Computed values

crystal; space group; case; method; remark; result
TiAgAl2; P3m1, No. 156; -; MACE-MPA-0 (machine-learned potential); -; volume 17 Å³/atom
InAlN2; R-3m, No. 166; (0001) in-plane biaxial strain of +1%; DFT-PBEsol; -; "elastic constant C33 445.8 GPa; elastic constant C44 118.6 GPa; energy relative to the unstrained cell 3.136 meV/atom; mean in-plane stress, positive in tension 4.841 GPa; Poisson's ratio (Hill average) 0.237; longitudinal speed of sound in a polycrystal 7.452 km/s"
NaLiCo2O4; R-3m, No. 166; superlattice with 1/1 periodicity; PBEsol+U; -; mean electron effective mass 1.31 m_e
cubic ZrN; -; -; DFT-PBEsol; without LO-TO splitting; highest zone-center phonon frequency 501 cm-1
hexagonal VB2; -; -; DFT-PBE; without LO-TO splitting; highest zone-center phonon frequency 920 cm-1
B2 IrAl; -; -; DFT (LDA); -; mean Fermi velocity 4.469 10⁵ m/s
Ga2AlAs3; I-4m2, No. 119; -; DFT-PBEsol; doubtful; lattice thermal conductivity along the c axis at 300 K 21.94 W/(m K)
bcc Ta; -; (001) in-plane biaxial strain of +2%; DFT-PBEsol; -; "resistivity times mean free path, ρλ (in the basal plane) 4.364 10⁻¹⁶ Ω m²; resistivity times mean free path, ρλ (along c) 3.924 10⁻¹⁶ Ω m²; energy relative to the unstrained cell 10.22 meV/atom; mean in-plane stress, positive in tension 4.470 GPa"